Calculated properties

1. rubidium scandium telluride RbSc5Te8 (space group C2/m): r2SCAN+rVV10 computed Eg^dir 0.77 eV
2. strontium oxide chloride (space group P6_3mc): HSE06 hybrid DFT computed Eg^dir 6.19 eV
3. sodium copper sulfide NaCuS2 (space group Pnnm): HSE06 hybrid DFT computed Eg^dir 1.90 eV
4. LiCaBi intermetallic (space group F-43m): HSE06 hybrid DFT computed Eg^dir 1.94 eV, bandgap calculated with spin–orbit coupling (SOC) 1.43 eV